DFT results

crystal, space group, system, functional, result
HfO₇Si₂V, #5, -, r2SCAN+U, vibrational free energy (50 K) 87 meV/atom; vibrational free energy (100 K) 86 meV/atom; vibrational free energy (200 K) 78 meV/atom; vibrational free energy (298 K) 65 meV/atom; vibrational free energy (600 K) -8 meV/atom; vibrational free energy (1000 K) -157 meV/atom
CoO₄Te, #10, at 600 K, r2SCAN+U+rVV10, lattice thermal conductivity (a) 2.0 W/(m K); lattice thermal conductivity (b) 13 W/(m K); lattice thermal conductivity (c) 5.5 W/(m K)
O₄SrTlV, #19, -, r²SCAN, strongest infrared line 789 cm-1; strongest infrared line's intensity 1384 km/mol; total infrared intensity 4885 km/mol; highest polar longitudinal frequency 893 cm-1
Al₅Mn₂Sc, #139, -, GGA-PBEsol, resistivity at 300 K (a) 16 μΩ cm; resistivity at 300 K (c) 100 μΩ cm